DFT (r2SCAN) predicts that CaLa3Mg5 (P4/nmm) has a volume of 30 Å³ per atom.
HSE06+D3 predicts that C16H2O6N16Se18S2 (P-1) has a volume of 17 Å³ per atom.
r2SCAN+rVV10 gives AcSbS3 (Pna21) a volume of 25 Å³ per atom.
r2SCAN+rVV10 gives CrHfO5 (P-1) a volume of 13 Å³ per atom.